First-principles data

amorphous InGaZnO4 of low density (4.75 g/cm³), O atom (neighbours Ga at 1.90 Å (which has 3 O), In at 2.21 Å (6 O), In at 2.23 Å (5 O), Zn at 2.35 Å (4 O); 2.82 Å from the defect) at an O vacancy holding one H (charge 0; as H on metal; the missing O was bonded to 2 In, 1 Ga and 1 Zn; nearest metals In at 1.9 Å, In at 2.5 Å, Zn at 2.6 Å, Ga at 2.9 Å and Zn at 3.4 Å) by DFT-r2SCAN (remark: a learned potential made the glass; it may ionize in a larger cell; this form is never the stable one in HSE06) -> l = 0 component of the spin population in the atom's PAW augmentation sphere 0.011 electrons, p spin population ρp inside the atom's PAW sphere 0.056 electrons